Computed values

InGaTeS₂ in Cmc2₁ by HSE06, with r2SCAN's spin-orbit correction => calculated absorber band gap in the cell 1.90 eV
Ag2BeSiTe4 in I-4 by HSE06, with r2SCAN's spin-orbit correction => calculated absorber band gap in the cell 1.54 eV
CaZnSiO₄·H₂O in Cc by HSE06, without spin-orbit coupling => calculated absorber band gap in the cell 5.66 eV
RhSbAs in P2₁/c, light: sun, lifetime: 1, gap: HSE06, bands: semilocal, shift: 0.16 by HSE06, with r2SCAN's spin-orbit correction and a shift set by hand (remark: with an input set by hand) => calculated absorber band gap in the cell 0.71 eV; vs lab value: band gap = 0.4 eV (ceramic, 300 to 500 K, approximate thermal gap, sintered sample, resistivity vs temperature)
WMo₃Se₈ in P6̄m2 by HSE06, with r2SCAN's spin-orbit correction => calculated absorber band gap in the cell 1.33 eV
BaSiP₂ in C2/c by HSE06, with r2SCAN's spin-orbit correction => calculated absorber band gap in the cell 1.41 eV
CuCd₂GaTe₄ in I4̄, light: lamp, lifetime: 1, gap: HSE06, bands: semilocal by HSE06, with r2SCAN's spin-orbit correction => calculated absorber band gap in the cell 1.07 eV
Au₂I₃Cl in P1̄ by HSE06, with r2SCAN's spin-orbit correction => calculated absorber band gap in the cell 0.75 eV
Ge₃Si in P4̄m2 by HSE06, with r2SCAN's spin-orbit correction => calculated absorber band gap in the cell 0.84 eV
Ag2S3 in Fdd2 by HSE06, with r2SCAN's spin-orbit correction (remark: relaxed again to a c axis 9% shorter than its try's) => calculated absorber band gap in the cell 2.21 eV
TeS₂ (tellurium disulfide) in R3̄m by HSE06, with r2SCAN's spin-orbit correction => calculated absorber band gap in the cell 0.69 eV
Bi₂InSe₄I in C2/m, light: 638, lifetime: 1, gap: HSE06, bands: semilocal, shift: -0.088 by HSE06, with r2SCAN's spin-orbit correction and a shift set by hand (remark: with an input set by hand) => calculated absorber band gap in the cell 1.25 eV
erbium aluminate perovskite by HSE06, without spin-orbit coupling (remark: 4f levels left out) => calculated absorber band gap in the cell 7.77 eV
Ge₅Si₁₁ in P1 by HSE06, with r2SCAN's spin-orbit correction => calculated absorber band gap in the cell 1.04 eV
Mo₂Te₃Se in P3m1 by HSE06, with r2SCAN's spin-orbit correction => calculated absorber band gap in the cell 0.97 eV
GeSi₃ in P4̄m2 by HSE06, with r2SCAN's spin-orbit correction => calculated absorber band gap in the cell 0.87 eV